Computed values

| formula | space group | method | result |
|---|---|---|---|
| sodium copper chromium chloride (NaCuCrCl6) | C2, No. 5 | HSE06 | magnitude of the largest Cr magnetic moment within atomic spheres 2.73 Bohr magnetons; magnitude of the largest Cu magnetic moment within atomic spheres 0.69 Bohr magnetons |
| Ba3As2S8 | R-3m, No. 166 | r2SCAN+rVV10 | Ba 5p PDOS per atom integrated over occupied states 6.0; occupied Ba 5p band centre relative to the VBM -12.22 eV; As 4s PDOS per atom integrated over occupied states 1.4; occupied As 4s band centre relative to the VBM -13.12 eV; As 4p PDOS per atom integrated over occupied states 2.7; S 3p PDOS per atom integrated over occupied states 4.9 |
| potassium sodium cerium selenide (KNaCeSe3) | P21/m, No. 11 | r2SCAN+rVV10 | principal component of the electric field gradient at the potassium site -1.43 ×10²¹ V/m²; electric field gradient asymmetry η at the potassium nucleus 0.39; abs(CQ) for K 2.08 MHz; highest pure quadrupole resonance frequency of potassium 1.07 MHz; principal component of the electric field gradient at the sodium site 0.135 ×10²¹ V/m²; electric field gradient asymmetry η at the sodium nucleus 0.83 |
| BaCaSn intermetallic | P4/nmm, No. 129 | r2SCAN shifted to the HSE06 gap | calculated offset of the absorption onset above the band gap 0.03 eV; photon energy at which the direct absorption coefficient reaches 10 μm⁻¹ 1.48 eV; absorption coefficient at 589 nm from direct transitions 47 per μm; ideal PCE at 0.5 μm absorber thickness (direct transitions only) 20.3 % |
| Y8BiAs3Te4 | R-3m, No. 166 | r2SCAN+rVV10 | ⟨V_Bader⟩(Y) 16.6 Å^3; ⟨V_Bader⟩(Bi) 40.9 Å^3; ⟨V_Bader⟩(As) 34.7 Å^3; ⟨V_Bader⟩(Te) 40.8 Å^3 |
| Pt2Sn intermetallic | I4/mmm, No. 139 | r²SCAN | bandwidth of hyperbolic dispersion 0.00 eV; average interband ε₂ between 800 and 2500 nm 14 |
| chromium sulfide (Cr19S30) | P-1, No. 2 | r²SCAN | net magnetization 1.1 μ_B/atom |
| CeGdCu2O2Te2 | P4mm | r²SCAN | abs(m_spin) on Ce (SOC) 0.91 Bohr magnetons; abs(m_spin) on Gd (SOC) 6.83 Bohr magnetons |